## Mg5Rh2Pd (space group Immm)
r2SCAN meta-GGA results
net magnetic moment: 0.00 μB/atom

## Ca4GeTe2(103) slab (space group I-42d)
r2SCAN+rVV10 results
remark: may be polar
surface energy: 0.72 J/m2

## Cu2Al2TeS3 (space group C2)
r2SCAN meta-GGA results
computed band gap: 1.62 eV

## ThFe5 (space group P6/mmm), (11-22) surface
r2SCAN meta-GGA results
work function: 3.66 eV

## ScZrMnAl3 (space group P-3m1)
r2SCAN meta-GGA results
volume: 17.6 Å³/atom

## NdScGe (space group I4/mmm)
r2SCAN meta-GGA results
remark: 4f moments left out
largest atomic moment: 0.25 μB
magnetisation: 0.16 T
size of the spin polarisation at Fermi level: 49 %
lead of parallel spins over the best other order: 15 meV per magnetic atom

## tetragonal CsN3, substitutional carbon impurity at the nitrogen site (C_N)
the study of a defect (r2SCAN+rVV10, along one configuration coordinate) results
room-temperature width of the acceptor's emission band: 0.47 eV
defect's Huang-Rhys factor: 17.4

## Li4Ba3SrP4(0001) slab (space group P-3m1)
r2SCAN meta-GGA results
surface energy: 0.71 J/m2